Computed values

According to PW91, SnSi3 (P-6m2) (remark: doubtful) has a density of states within about 0.4 eV of the Fermi level of 0.089 states/eV per atom.
According to AM05, Pb substituting for Ti (next to 6 Si, 2 Ti and 4 W) in Ti2WMoSi4 (Pmm2) (1 in 8) has a density of states within about 0.4 eV of the Fermi level of 0.506 states/eV per atom.
According to LAK, BiTaN$_{2}$S (P$\bar{6}$m2) has a density of states within about 0.4 eV of the Fermi level of 0.109 states/eV per atom.
At the revPBE level, LaNbInC (P6$_{3}$mc) shows a density of states within about 0.4 eV of the Fermi level of 0.661 states/eV per atom.
According to PBEsol, Hf$_{4}$AgZnAl$_{4}$Ga$_{2}$ (P$\bar{1}$) has a density of states within about 0.4 eV of the Fermi level of 0.536 states/eV per atom and an energy of mixing from Hf4AgZnAl6 and Hf4AgZnGa6 in the C2/m structure of -6.731 meV/atom.
At the r²SCAN level, the O$_{N}$ defect (site 1 of 5) in Ga$_{5}$AlN$_{5}$P (P3m1) (20% O doping) shows a density of states within about 0.4 eV of the Fermi level of 0.120 states/eV per atom.
According to PBE+D3(BJ), the neutral Vac$_{Nb}$ defect (site 3 of 3) in TaNb$_{3}$S$_{8}$ (P2/m) (supercell size: 24 atoms) has a density of states within about 0.4 eV of the Fermi level of 0.463 states/eV per atom.
At the PBE level, a neutral Mg vacancy in MgY2Ge2 (P4/mbm) (30-atom cell) shows a density of states within about 0.4 eV of the Fermi level of 0.394 states/eV per atom.
According to PBEsol, a sheet of TaWTeS$_{3}$ has a density of states within about 0.4 eV of the Fermi level of 0.523 states/eV per atom and an energy of mixing from TaWS4 and TaWTe4 as such sheets of 2.301 meV/atom.
According to PBEsol, the neutral Ag$_{i}$ defect in Ag$_{2}$Al$_{5}$ (R$\bar{3}$m) (supercell size: 28 atoms) has a density of states within about 0.4 eV of the Fermi level of 0.337 states/eV per atom.
At the LDA level, a (10$\bar{1}$0)-oriented surface of WN (P6$_{3}$mc) (5.0 Å thick layer) (remark: doubtful) shows a density of states within about 0.4 eV of the Fermi level of 0.788 states/eV per atom.
According to r²SCAN, a neutral N interstitial in WMo (Cmme) (under -1.6% of biaxial strain in the (001) plane ({110} on the underlying cubic axes), 36-atom cell) has a density of states within about 0.4 eV of the Fermi level of 0.510 states/eV per atom.
At the PBEsol level, normal spinel NiAl$_{2}$O$_{4}$ (remark: doubtful) shows a density of states within about 0.4 eV of the Fermi level of 0.415 states/eV per atom and a spin polarisation near the Fermi level of -99.87 %.
At the PBE level, Ti$_{6}$BGa$_{2}$ (P$\bar{6}$2m) shows a density of states within about 0.4 eV of the Fermi level of 1.075 states/eV per atom.
At the r²SCAN level, monoclinic MoTe$_{2}$ shows a density of states within about 0.4 eV of the Fermi level of 0.295 states/eV per atom.
According to PBE, TiTaAl4 (Imma) has a density of states within about 0.4 eV of the Fermi level of 0.466 states/eV per atom.
At the PBE level, a sheet of NbWTe3S (remark: doubtful) shows a density of states within about 0.4 eV of the Fermi level of 0.541 states/eV per atom.
At the revPBE level, the neutral Vac$_{N}$ defect (6-fold site) in Ti$_{2}$SnN$_{3}$Br (P4/mmm) (supercell size: 28 atoms) shows a density of states within about 0.4 eV of the Fermi level of 0.467 states/eV per atom.
According to optB88-vdW, TaWMo2Se8 (P-6m2) has a density of states within about 0.4 eV of the Fermi level of 0.204 states/eV per atom.
According to TPSS, the Sn$_{Hf}$ defect in HfN (Fm$\bar{3}$m) (on 1 of 16 sublattice sites) has a density of states within about 0.4 eV of the Fermi level of 0.294 states/eV per atom.
According to r2SCAN+D3(BJ), NbMoS3Se (P3m1) has a density of states within about 0.4 eV of the Fermi level of 0.348 states/eV per atom.
According to r²SCAN, CsCl-type AgLi (Pm-3m) has a density of states within about 0.4 eV of the Fermi level of 0.258 states/eV per atom.
According to rev-vdW-DF2, a neutral Si vacancy (site 6 of 7) in GeSi7C4 (P3m1) (36-atom cell) has a density of states within about 0.4 eV of the Fermi level of 0.152 states/eV per atom.
At the r²SCAN level, the neutral Ti$_{Ta}$ defect in TiTaC$_{2}$ (R$\bar{3}$m) (supercell size: 28 atoms) shows a density of states within about 0.4 eV of the Fermi level of 0.271 states/eV per atom.